At the rev-vdW-DF2//r2SCAN+rVV10 level, the reaction GaMe3 → GaMe2* + Me* (dissociative adsorption) on bare Si(100), with buckled dimers (p(2×2)) (simulation box cross-sectional area: 1.18 nm2) (remark: not checked against measurements) shows a reactant adsorption energy (negative if bound) of -0.53 eV and a ΔE$_{rxn}$ (separated reactants → product) of -2.72 eV.